Formula, Symmetry, System, Method, Result, measured
GaSe (gallium selenide), "Fm-3m, no. 225", -, r²SCAN+D3(BJ), formation energy -0.4 eV per atom, GaSe (phase not stated): formation enthalpy = -38 kcal/mol (298 K)
WTiN2, P-3m1, -, SevenNet-0 (machine-learned potential), volume 10 Å³ per atom, -
Ge2Bi2STe4, "Cm, no. 8", -, SevenNet-l3i5 (machine-learned potential), formation energy -0.1 eV per atom, -
ZrGeTiSiO8, "I-4m2, no. 119", at 10 GPa, MACE-MPA-0 (machine-learned potential), volume 11 Å³ per atom, -